antiparallel bilayer of GaSe-type InS on SnSe2 with its upper layer shifted 5/6 of the cell's long diagonal from AbC CbbC stacking, sites lettered from the bottom, anions in capitals, strained to a common lattice, AbC AccA is at 1/3; r2SCAN+rVV10 (remark: not checked against measurements); energy relative to AbC AccA stacking 51.79 meV per unit cell; interlayer spacing d (between the facing atomic planes) 3.515 Å; change in electrostatic potential from the bottom vacuum to the top vacuum 3.6 mV
bilayer of GaSe-type Ga2SeTe (Se-Ga-Ga-Te from the bottom) on SnSe2 in AbC BaaB stacking, sites lettered from the bottom, anions in capitals, strained to a common lattice; HSE06-D3(BJ) on r2SCAN+rVV10 geometries (remark: not checked against measurements; sensitive to the layer spacing, which this method didn't relax); energy relative to AbC AccA stacking -0.92 meV per unit cell
a bilayer of GaSe-type GaInS2 (S-In-Ga-S from the bottom) on SnSe2 with its upper layer shifted 5/12 of the cell's long diagonal from AbC CbbC stacking, sites lettered from the bottom, anions in capitals, strained to a common lattice, AbC AccA is at 1/3; r2SCAN+rVV10 (remark: not checked against measurements); energy relative to AbC AccA stacking 8.52 meV per unit cell; interlayer spacing d (between the facing atomic planes) 3.203 Å; change in electrostatic potential from the bottom vacuum to the top vacuum 328.6 mV
bilayer of GaSe-type GaInS2 (S-In-Ga-S from the bottom) on PtSe2 in AbC BaaB stacking, sites lettered from the bottom, anions in capitals, strained to a common lattice; rev-vdW-DF2 (remark: not checked against measurements; sensitive to the choice of valence shells); energy relative to AbC AccA stacking 1.16 meV per unit cell; interlayer spacing d (between the facing atomic planes) 2.965 Å